substitutional W at the Rh site of the Σ5 (310)[001] symmetric tilt grain boundary in CsCl-type RhAl, substitutional at the most open Rh site, one solute per 0.84 nm²; r²SCAN (remark: not checked against measurements); solute binding energy relative to a substitutional site in bulk RhAl, negative if bound -0.88 eV
Al-site S at the coincidence interface of RhAl(110) on O-terminated α-quartz SiO2(0001), solute occupying the most open Al site, one per 1.25 nm², surface cells matched 10:6, rotated by 0°, SiO2 strained 0.9% and -1.1%; r²SCAN (remark: not checked against measurements; an idealized interface, with no sites tried inside the SiO2; the partner has distorted; a lower structure may exist); solute binding energy relative to a substitutional site in bulk RhAl, negative if bound -2.17 eV